Computed values

Compound & Symmetry & Case & Method & Remark & Result & observed \\
\hline
CuNi2Co7 & #156 & Pd-for-Ni substitution (site 2 of 2), Pd doping level: 25% & HSE & - & average DOS within approximately ±0.4 eV of the Fermi level 0.352 states/eV per atom; spin polarization near the Fermi level -38.62 %; total spin moment per cell 29.88 Bohr magnetons; highest spin moment of any atom 2.143 Bohr magnetons & - \\
MgSe2 & #166 & neutral vacant Mg site, cell size N_atoms = 24 & GGA-PBEsol & - & average DOS within approximately ±0.4 eV of the Fermi level 0.359 states/eV per atom & - \\
ScYSb2 & #166 & Ba-for-Y substitution, 1 out of 7 & HSE & - & average DOS within approximately ±0.4 eV of the Fermi level 0.136 states/eV per atom & - \\
PtScY & #157 & - & GGA-PBEsol & - & average DOS within approximately ±0.4 eV of the Fermi level 0.996 states/eV per atom & - \\
Ge3Si7C2 & #156 & neutral C interstitial, cell size N_atoms = 36 & r²SCAN & doubtful: the cells may differ in a second way, such as a distortion that only some of them made, so their differences needn't come from the stated change & average DOS within approximately ±0.4 eV of the Fermi level 0.123 states/eV per atom & - \\
AgPd7 & #225 & - & AM05 & - & average DOS within approximately ±0.4 eV of the Fermi level 1.413 states/eV per atom & - \\
AlCoNb & #38 & neutral vacant Nb site (next to 5 Al, 7 Co and 4 Nb), cell size N_atoms = 36 & r²SCAN & - & average DOS within approximately ±0.4 eV of the Fermi level 0.852 states/eV per atom & - \\
Cu3AsSe4 & P-43m & - & HSE & - & average DOS within approximately ±0.4 eV of the Fermi level 0.201 states/eV per atom; VRH shear modulus G 25.84 GPa; Young's modulus (Voigt–Reuss–Hill average) 68.35 GPa; C11 85.59 GPa; C12 53.63 GPa; C44 35.65 GPa & Cu3AsSe4 (I-42m): shear modulus 25.2 GPa (298 K, ultrasound), Young's modulus 70 GPa (298 K) \\
NaCl-type GaTe & - & Al-for-Ga substitution, 1 out of 27 & r2SCAN+SOC & doubtful & average DOS within approximately ±0.4 eV of the Fermi level 0.446 states/eV per atom & - \\
V2Ta2GeSi & #99 & Al-for-Ge substitution, 1 out of 4 & SOGGA & - & average DOS within approximately ±0.4 eV of the Fermi level 0.536 states/eV per atom & - \\
Cu2MnO5 & #12 & - & HSE & - & average DOS within approximately ±0.4 eV of the Fermi level 0.239 states/eV per atom & - \\
cubic Laves phase Ir2Yb & - & neutral vacant Ir site, cell size N_atoms = 24 & rSCAN & - & average DOS within approximately ±0.4 eV of the Fermi level 0.799 states/eV per atom & - \\
ZrSi2-type HfSi2 & - & - & SCAN & - & average DOS within approximately ±0.4 eV of the Fermi level 0.247 states/eV per atom & - \\
Nb6TaTi & #38 & neutral vacant Ta site, cell size N_atoms = 32 & r²SCAN & - & average DOS within approximately ±0.4 eV of the Fermi level 1.266 states/eV per atom & - \\
TlLi3 & #225 & Sn-for-Tl substitution, 1 out of 8 & MS1 & - & average DOS within approximately ±0.4 eV of the Fermi level 0.372 states/eV per atom & - \\
NiIr9Cr2 & #123 & - & r2SCAN+rVV10 & doubtful & average DOS within approximately ±0.4 eV of the Fermi level 0.808 states/eV per atom; spin polarization near the Fermi level 18.38 %; highest spin moment of any atom 2.284 Bohr magnetons & - \\